Computed values

* Sc2RuGa8 in P4/mmm, (113) surface: RPBE (remark: on (113), next to Ga, Ru and Sc) RPBE activation energy for N<sub>2</sub>* dissociation 2.45 eV, DFT-RPBE energy of side-by-side N<sub>2</sub> dissociation products 0.12 eV, RPBE transition-state energy for N<sub>2</sub> dissociation 1.937 eV
* BeZnSn2As4 in I-4, Li on Zn's site: a hydrogen-like model (on r²SCAN's band mass) (remark: a hydrogen-like estimate) acceptor charge transition level referenced to the VBM 0.03 eV, deepest defect level measured from the nearest band edge 0.03 eV
* Ca<sub>3</sub>Ga<sub>3</sub>Al in No. 12: r2SCAN magnetic moment per atom 0.00 μB/atom
* BaLaCuTe<sub>3</sub> in No. 63: r²SCAN+rVV10 formation energy -1.52 eV/atom
* BeCdGe<sub>2</sub>P<sub>4</sub> in No. 82: HSE06 computed energy band gap 1.72 eV
* Sr<sub>3</sub>LaCo<sub>2</sub>O<sub>8</sub> in No. 38: r²SCAN+U cell volume per atom 13.0 A^3/atom
* Sr<sub>6</sub>LaCr(BO<sub>3</sub>)<sub>6</sub> in No. 148: HSE06 (remark: the magnetic order is undecided) magnetic moment per atom 0.09 μB/atom
* wurtzite-stannite Cu<sub>2</sub>HgSiS<sub>4</sub>: r2SCAN conduction-band effective mass 0.25 m_0
* BaSiTeO<sub>6</sub> in No. 149: HSE06 computed energy band gap 5.40 eV
* Na3Zn2SbO6 in C2/m: r2SCAN cell volume per atom 11.1 A^3/atom
* Tm2AgIn in P4/mmm: r2SCAN (remark: 4f moments left out) magnetic moment per atom 0.00 μB/atom
* LuWO<sub>4</sub> in No. 13: r²SCAN+U modulus of rigidity (G) 75 GPa, modulus of elasticity 198 GPa
* Ca<sub>4</sub>Ni<sub>3</sub>(CN)<sub>2</sub>C in No. 12: LDA formation energy -0.53 eV/atom
* GdRhTe in No. 186: r2SCAN modulus of rigidity (G) 28 GPa, modulus of elasticity 77 GPa
* PrRhCd<sub>2</sub> in No. 63: r2SCAN crystallographic density D<sub>x</sub> 8.73 g/cm3, D(E<sub>F</sub>) 0.569 per eV per atom
* CuIn<sub>31</sub>O<sub>32</sub> in No. 107: r2SCAN cell volume per atom 18.1 A^3/atom
* La<sub>2</sub>Mg<sub>5</sub>Ag<sub>3</sub> in No. 36: r²SCAN+rVV10 cell volume per atom 23.7 A^3/atom
* CdZnTe<sub>2</sub> in No. 122: r²SCANh computed energy band gap 1.94 eV
* VMo<sub>2</sub>O<sub>6</sub> in No. 136: r²SCAN+rVV10 maximum local magnetic moment 1.12 μB, spontaneous magnetization 0.00 T, energy by which FM order is favored over the best competing order -20 meV per magnetic atom
* AlF<sub>3</sub> (100) surface in No. 221: r2SCAN surface energy per unit area 1.00 J m⁻²
* ThIrH<sub>3</sub> in No. 11: r2SCAN formation energy -0.61 eV/atom
* Ba<sub>2</sub>La<sub>2</sub>O<sub>5</sub> in No. 62: HSE06 formation energy -3.04 eV/atom
* LaZnIn<sub>3</sub> in No. 107: r²SCAN+rVV10 magnetic moment per atom 0.00 μB/atom
* Sm<sub>2</sub>Pd<sub>5</sub>Cu<sub>5</sub> (012) surface in No. 47: r2SCAN WF 3.74 eV
* Zr<sub>3</sub>NbSe<sub>8</sub> in No. 166: r2SCAN modulus of rigidity (G) 14 GPa, modulus of elasticity 35 GPa
* AgRuF<sub>7</sub> in No. 14: r²SCAN+rVV10 maximum local magnetic moment 1.54 μB, spontaneous magnetization 0.00 T, energy by which FM order is favored over the best competing order -17 meV per magnetic atom
* MgHfB4 in P6/mmm, (10-12) surface: r2SCAN (remark: on (10−12), next to B and Mg) ΔE‡_diss(N<sub>2</sub>*, r²SCAN) 0.11 eV, E<sub>ads</sub>(dissociated N<sub>2</sub>, adjacent fragments, r2SCAN) -2.12 eV
* MgCdSeS (010) surface in No. 29: r2SCAN surface energy per unit area 0.39 J m⁻²
* Cu2Al2SeS3 in C2, (001) surface: HSE06, as a correction to r²SCAN (remark: from the mean of two faces 0.4 eV apart) HSE06 electron affinity 3.38 eV, HSE06 E<sub>vac</sub> − E<sub>VBM</sub> at the most stable surface 6.24 eV
* Nd<sub>2</sub>Fe<sub>15</sub>Co<sub>2</sub> in No. 166: r2SCAN (remark: 4f moments left out) magnetic moment per atom 2.22 μB/atom
* ZrBi in Cmcm: r²SCAN, with faces that a learned potential relaxed and DFT didn't 5 nm particle formation energy from slabs optimized with a machine learning potential rather than DFT -0.241 eV/atom
* NbPdSi in Pnma, (101) surface: r2SCAN surface energy per unit area 2.35 J m⁻²